Simulation summary

Task: estimate the DFT-LDA result for MgCu$_{2}$Zn$_{3}$O$_{6}$ (space group P31m).
Answer: density of states within about 0.4 eV of the Fermi level 0.583 states/eV per atom, spin polarisation near the Fermi level -35.37 % and largest spin moment on one atom 0.547 μB

Task: estimate the r²SCAN result for CsTlSe (space group P4/nmm).
Answer: mean electron effective mass 0.49 m_e